DFT results

When SiClI$_3$* dissociation to SiI$_3$* + Cl* on Si-terminated PtSi(011) (cell axes ordered b < a < c) is calculated with RPBE//rev-vdW-DF2 (remark: a pose with a barely broken bond is lower; the path may rise further; it probably has a faster way to split; only an estimate, as no saddle converged; the reactant is unbound in this method, so this means little), the barrier height from the adsorbed reactant to the transition state is 0.10 eV. When the reaction SiH4(g) → SiH3* + H* (dissociative adsorption) at two neighbouring top atoms (bare Si and bare Si) on otherwise H-saturated Si(111) (1.15 nm² cell) is calculated with RPBE//r²SCAN+rVV10 (remark: not checked against measurements), the precursor-state adsorption energy before reaction (negative = bound) is 0.11 eV and the product energy referenced to the separated reactants is -2.06 eV. We ran LAK on r²SCAN geometries on an O atom (neighbours Ga at 1.83 Å (which has 4 O), Ga at 1.87 Å (4 O), Zn at 1.95 Å (3 O); 3.08 Å from the defect) at interstitial H (charge -1; as H on metal; nearest metals Zn at 1.7 Å, Zn at 1.7 Å, Ga at 2.8 Å, Ga at 3.0 Å and Ga at 3.4 Å) in a-In–Ga–Zn–O with cation ratio In:Ga:Zn = 1:3:2 (remark: such values missed their lab check; a learned potential made the glass; usually not the lowest form at this charge; the sign means little, as η is near 1) and found that its oxygen-17 quadrupolar coupling C_Q is 5.12 MHz and its asymmetry parameter of the nuclear quadrupole interaction is 0.96. We ran DD-r²SCAN on a Re$_{Hf}$ center in monoclinic HfO$_2$ (net spin 2 μB at charge -1 and 3 μB at charge -2) (remark: a lower electronic state was found; one charge is never the lowest (negative U); the spin is unsure; one vibration describes it poorly; the host also self-traps holes; from an extrapolated curve; such barriers missed their lab check, and real ones can be far lower) and found that its Marcus barrier for hole capture in charge state -2 is 0.64 eV. We ran r²SCAN+rVV10 on the reaction O-H* + O-Si(nPr)Cl2* → (O)2Si(nPr)Cl* + HCl (later ligand exchange; following O-H* + Si(nPr)Cl3 → O-Si(nPr)Cl2* + HCl; the grafted Si is bonded to one O of the surface) on non-crystalline SiO$_2$ with 4.1 surface OH per nm² (1.45 nm² cell) (remark: this method missed its lab check on barriers; a higher saddle may lie on the way; one patch of a glass that a learned potential made) and found that its forward reaction barrier, E$_a$,fwd is 1.33 eV and its barrier for the back reaction of the adsorbed products is 1.06 eV. When the Ru + In system (two neutral atoms in free space) (lowest electronic state found, classical scattering by the repulsive part of the potential, by centre-of-mass energy) is calculated with scalar-relativistic CCSD(T) (remark: not checked against measurements; less sure, as one determinant describes the pair poorly), the momentum-transport cross section for collisions at 100 eV is 5.22 Å² and the momentum-transport cross section for collisions at 300 eV is 3.32 Å². We ran r²SCAN on HSE06 geometries on a Vac$_{N}$-Vac$_{Al}$ pair in AlN (charge +3, spin 3/2, about Cs symmetry, nucleus: Al with 4 N at 1.89 to 1.90 Å, 2.84 Å from the atom with the most spin) (remark: a state with opposed spins is lower; the ground state is unsure; the isotropic part lacks core polarization) and found that its ²⁷Al isotropic hyperfine coupling constant is 2.77 MHz and its axial part b of the aluminum-27 hyperfine interaction (A∥ = A$_{iso}$ + 2b) is 0.18 MHz. When a top Li atom (originally bonded to 5 F) carrying 1 HCOO (the surface has 1 F fewer) on LiF(100) facet (1.18 nm² cell) is calculated with r²SCAN+rVV10, the Bader charge of the Li atom is 0.91 e, the overall QTAIM (Bader) charge of the ligands is -0.91 e, the outward displacement of the Li atom is -0.01 Å, the minimum bond length of the Li atom to the surface is 1.91 Å and the number of surface atoms still bonded to the Li atom is 4. We ran r²SCAN on HSE06 geometries on a Li$_{Zn}$ center in InGaZnO$_4$ (P2/m) (Ga and Zn ordered in rows, charge +1, spin 1, about C1 symmetry, nucleus: Ga with 5 O at 1.87 to 2.13 Å, 1.91 Å from the atom with the most spin) (remark: the isotropic part lacks core polarization; in a test radical the isotropic part was over 25% off the all-electron value) and found that its isotropic hyperfine parameter a(⁶⁹Ga) is -39.7 MHz and its ⁶⁹Ga anisotropic hyperfine parameter b (A∥ = a + 2b) is -0.67 MHz. When the reaction cyclo[C(CCH2)CHCH(O)CHCHCH]* → cyclo[C(CCH)CHCH(O)CHCHCH]* + H* on Mo(111) is calculated with harmonic transition-state theory on optB88-vdW//rev-vdW-DF2 (remark: the same calculation in rev-vdW-DF2 missed its lab check on barriers), the log10 of the forward rate constant in s⁻¹ at 200 °C is 9.3, the log10 of the forward rate constant in s⁻¹ at 300 °C is 10.0, the log10 of the forward rate constant in s⁻¹ at 400 °C is 10.5 and the log10 of the reverse rate constant in s⁻¹ at 300 °C, per site at unit coverages is 6.9. We ran RPBE//rev-vdW-DF2 on Ir(211): cyclo[CH$_2$CH$_2$CH$_2$CH$_2$CH]* → cyclo[CH$_2$CH$_2$CH$_2$CHCH]* + H* and found that its barrier height from the adsorbed reactant to the transition state is 0.04 eV. When the gas-phase oxidative addition of H2 to PtCl2(CO) to form PtH2Cl2(CO) is calculated with CCSD(T)//ωB97X-D3(BJ) (remark: the same calculation in ωB97M-V missed its lab check on transition metals' reaction enthalpies; a species has a lower, rearranged form), the enthalpy change from reactants to products at 298 K is -18.1 kJ/mol. We ran DFT (PBEsol) on the (111)/[1$\bar{1}$0] symmetric tilt GB of β-Sn (remark: the same calculation in r2SCAN missed its lab check) and found that its γ$_{GB}$ is 0.250 J m⁻². We ran CCSD(T)//ωB97X-D3(BJ) on ion-pair production in the gas phase (e + CF$_2$=CH → CF$_2$C⁺ + H⁻ + e) (parent molecule: 2,2-difluorovinyl radical) (remark: not checked against measurements) and found that its 0 K thermochemical limit for the reaction is 14.40 eV. We ran BEEF-vdW on rescaled rev-vdW-DF2 geometries on N in-diffusion at Si-terminated IrSi(011) (axes b < a < c, 1.3 N atoms/nm², from its most stable site up to 2.15 Å deep to that 2.15 to 4.3 Å deep) (remark: not checked against measurements; a whole plane shifted sideways, so it may depend on the slab's size) and found that its E$_a$ (overall, without ZPE) is 1.04 eV. We ran B3LYP-D4/C-PCM on the aqueous cleavage of the Hf-N bond of Hf(NH2)3-NHHf(NH2)3 (a cluster model of a nitrogen-rich nitride of Hf) by HF with H3O⁺ (3 further explicit waters, etchant at 1 mol/L, its parts already together, a path on which the metal first binds the new group) (remark: this method missed its lab check; the metal has fewer neighbors than in many solids, so may react far more easily than its film; the metal may hold too few waters; ωB97M-V's barriers on metals are below measured ones; forms with a further bridge, which can be much lower, were left out) and found that its free-energy increase ΔG at 25 °C between the two states identified by ωB97M-V as setting the barrier is 36.2 kJ/mol. When migration of the Co interstitial in TiB$_2$ (P6/mmm) is calculated with PBEsol on r²SCAN geometries (remark: not checked against measurements), the barrier to migration parallel to the (001) plane is 0.21 eV and the activation energy for migration in three dimensions is 1.73 eV. We ran DFT (PBEsol) on Nb,N-codoped polar orthorhombic HfO$_2$ (Pca2₁) with Nb on 12.5% of cation sites and N on 6.25% of anion sites (stress-free, one quasi-random Hf28Nb4O60N4 cell) (remark: not checked against measurements) and found that its average high-frequency dielectric constant ε$_∞$ is 5.66. We ran DD-RSH-CAM + a hydrogenic model with r²SCAN's band mass on a Si$_{In}$ center in InSb (remark: an unsure finite-size correction; spin-orbit coupling matters here, and is left out; this method missed its lab check) and found that its E(+/0) - E$_{VBM}$ is 0.44 eV and its E$_{CBM}$ - E(+/0) is 0.00 eV. We ran DFT (PBEsol) on a 2-atom Sb cluster on bare α-Al2O3(0001) (unreacted with the surface) (remark: the same calculation in r2SCAN+rVV10 missed its lab check; the heaped form may be barely stable, or a saddle; the flat form isn't level) and found that its energy of the heaped or upright form less the flat-lying form is 0.85 eV. When 3-layer MoS$_2$ with AbA CaC AcA stacking (sites lettered from the bottom, anions in capitals) is calculated with rev-vdW-DF2 (remark: not checked against measurements), the a (constrained to the monolayer lattice constant a$_{ML}$) is 3.163 Å, the interlayer binding energy per interface is 22.67 meV/Å², the electrostatic potential jump from the vacuum below to the vacuum above is 62.9 mV and the out-of-plane 2D polarization (positive upward) is 0.557 pC/m. We ran transition-state theory on HSE06-D3(BJ)//r²SCAN+rVV10 on the reaction GeH4(g) → GeH3* + H* (dissociative adsorption; GeH3 goes to the Sn atom and H to the Ge atom) at neighbouring atoms of two dimers in one row (bare Ge and bare Sn) on clean Ge(001)-2×1 (2.56 nm² cell) (remark: r2SCAN+rVV10 missed its lab check on barriers) and found that its log10 of the reaction rate per free site in s⁻¹ from the gas at 1 Torr and 300 °C is -0.4, its log10 of the reaction rate per free site in s⁻¹ from the gas at 1 Torr and 400 °C is 0.1, its log10 of the reaction rate per free site in s⁻¹ from the gas at 1 Torr and 500 °C is 0.5, its log₁₀ of the first-order rate constant for reaction from the adsorbed state, in s⁻¹, at 300 °C is 5.1, its log₁₀ of the first-order rate constant for reaction from the adsorbed state, in s⁻¹, at 400 °C is 6.1 and its log₁₀ of the first-order rate constant for reaction from the adsorbed state, in s⁻¹, at 500 °C is 6.9. When the reaction Si-O + HF → Si-F + H-O of one molecule with one Si-O bond in borosilicate glass (Si$_{30}$B$_8$O$_{72}$ model, Si:B = 15:4) (at one 1.63 Å bond picked for a low product, with the attacked Si bonded to 4 O, and the leaving O to 1 B and 1 Si at an angle of 137° to the bond, with the molecule beside it, before it reacts) is calculated with r²SCAN+rVV10 (remark: the glass is a bond-switching model), the attacked-Si Bader charge is 3.26 e, the QTAIM charge of the leaving O atom is -1.61 e, the Bader charge on the F atom of the molecule is -0.80 e and the transferred-H Bader charge is 0.76 e. We ran rev-vdW-DF2 on the surface reaction Ti(NH$_3$)F$_2$_ads → Ti(NH$_2$)F$_2$_ads + H_ads on TiN(100), N/Ti termination (remark: this method missed its lab check; the barrier may be too low, as DFT didn't follow the whole path) and found that its barrier height from the adsorbed reactant to the transition state is 0.67 eV. When the wet-etch step in which aqueous H$_2$O$_2$ breaks the Ge-O bond of the SiGe cluster model GeH$_2$(SiH$_3$)-OH while keeping its own O-O bond (3 further explicit waters, etchant at 1 mol/L, associative path) is calculated with LC-ωPBE-D3(BJ)/SMD//B3LYP-D4 (remark: this method missed its lab check; the change with temperature is unreliable), the base-10 logarithm of the per-bond Eyring rate in s⁻¹ at 80 °C and an etchant concentration of 1 mol L⁻¹ is -2.6. When a H$_{i}$-Vac$_{O}$ pair in ordered Hf$_{0.5}$Zr$_{0.5}$O$_2$ (Pc) (polar orthorhombic phase, Hf and Zr in alternate (001) planes, charge -1, at a 4-fold site of O, C1 symmetry) is calculated with RPBE at r²SCAN's lattice, the length of the defect's H-Hf bond is 1.977 Å. We ran r²SCAN + Landauer transport on the C54 TiSi2(001) / 4 atomic planes of hcp Ti(0001) / bcc Mo(110) junction (listed from the bottom up, matched at 7:19:21 surface cells, strained by up to 2.9%, each crystal's close-packed rows turned from the last one's by 11° then 0°, with a the shortest axis and c the longest) (remark: this method missed its lab check on sharp joins of pure metals; an idealized interface; a lower structure may exist) and found that its ASR (area-specific resistance) is 4.24 fΩ m², its mean probability of reflection for electrons arriving from the underlying TiSi$_2$ is 65.7 %, its average electron reflection coefficient, incident from the top Mo is 85.1 % and its G/A (Landauer) is 0.1778 ×10¹⁵ S/m². We ran PBE0-D3(BJ)/SMD//B3LYP-D4 on aqueous Ge-H hydrolysis of the SiGe model cluster GeH$_2$(SiH$_3$)-H by H2O (3 further explicit waters, in pure water, direct path with no adduct) (remark: this method missed its lab check; the change with temperature is unreliable; ωB97M-V's barriers for Ge and SiGe are far above those from measured etch rates) and found that its log₁₀(k$_{TST}$/s⁻¹) per bond (pure H₂O, 80 °C) is -14.7 and its log₁₀(k$_{TST}$/s⁻¹) per bond (pure H₂O, 160 °C) is -11.1. We ran r2SCAN meta-GGA on Cl at the coincidence interface of Rh(111) with TiN(001) (one solute atom per 1.00 nm², matched at 16:11 surface cells, rotated by 4.3°, TiN strained by 2.4% and -0.8%) (remark: not checked against measurements; an idealized interface, with no sites tried inside the TiN) and found that its segregation energy at the preferred site with respect to the substitutional position in bulk Rh (negative = exothermic) is -1.70 eV. When a Zn atom (with a share of the trapped electrons; neighbours O at 2.02, 2.03 and 2.22 Å; nearest metal Zn at 2.36 Å; 3.41 Å from the defect) at interstitial H (charge -1; as a hydroxyl; nearest metals Zn at 2.5 Å, Zn at 2.5 Å, Zn at 2.6 Å, Zn at 2.8 Å and Zn at 3.0 Å) in a-In–Ga–Zn–O with cation ratio In:Ga:Zn = 1:3:6 is calculated with r2SCAN meta-GGA (remark: not checked against measurements; a learned potential made the glass; it may ionize in a larger cell; metals trap two of the electrons, and in HSE06 such forms are almost never as stable as charge +1; without the cell's charged background, about 0.2 eV higher per unit of positive charge; with the core hole its sign may differ), the initial-state Zn 1s core-level binding energy shift relative to the Zn average in the defect-free film is 0.14 eV and the initial-state ΔBE(Zn 1s) vs. the same atom without the defect is -0.14 eV. We ran r²SCAN on HSE06 geometries on Zn on Si's site in 4H-SiC (P63mc) (4H polytype, charge 0, spin 1, on the hexagonal site of Si, about Cs symmetry, nucleus: Si with 4 C at 1.85 to 1.89 Å, 1.85 Å from the atom with the most spin, mean of 2 alike) (remark: the isotropic part lacks core polarization) and found that its A$_{iso}$(²⁹Si) is 9.53 MHz and its axial component b of the ²⁹Si hyperfine tensor (A∥ = a + 2b) is -0.40 MHz. We ran r²SCAN+rVV10//rev-vdW-DF2 on surface decomposition of HCN* to CN* + H* on the Si termination of Mo$_5$Si$_3$(110) (remark: not checked against measurements) and found that its ΔE of reaction with adsorbates at infinite separation is -0.21 eV.